DFT results

Crystal; Symmetry; Case; Functional; Remark; Result
Be2Hg2SeTe3; P3m1; +1.6% (10-10) biaxial strain; r2SCAN; -; "strain energy Es 3.918 meV/atom; average in-plane normal stress (+ tensile, − compressive) 1.445 GPa"
ZnY2Si; P4/mmm; -; r2SCAN; -; volume per atom 21.9 Å³ per atom
Ta2Nb3Hg; Cmmm; -; optB88-vdW; doubtful: it includes the strain energy of another functional's geometry; formation enthalpy 0.11 eV atom⁻¹
Zn2SnGeAsSb3; P1; at 1 GPa; HSE06; doubtful; calculated Eg^dir 0.606 eV
Ta2NaKO6; Amm2; at 2.5 gigapascals; PBEsol; -; volume per atom 12.4 Å³ per atom
Ga2Ti6O; Fm-3m; -; SevenNet-0 (machine-learned potential); -; volume per atom 15.1 Å³ per atom
Y6Ag4AlGa; C2/m; +2.4% biaxial strain in the (010) plane, other dimensions held; HSE06; -; calculated Eg 0.00 eV
LaGaN2; P3121; -3.6% uniaxial strain along [0001]; PBEsol; doubtful; mh* (harmonic average over directions) 1.519 m0
C17H22B10; P-1; at 2 gigapascals; HSE06+D3; -; calculated Eg 2.56 eV
Al2In2P3Sb; R3m; -; HSE06; -; calculated Eg^dir 0.326 eV
Zn3BeSe2Te2; Pmm2; -; SG4; -; electron effective mass m* 0.13 m0
Ca2VO4; I-42d; spins ferromagnetic; MS2; -; "lowest photon energy hν with α ≥ 10 μm⁻¹ 4.218 eV; power reflection coefficient at 589 nm 11.86 %; n(589 nm) 2.050; extinction coefficient at 589 nm 0.024; n(193 nm) 1.961; extinction coefficient at 193 nm 0.974"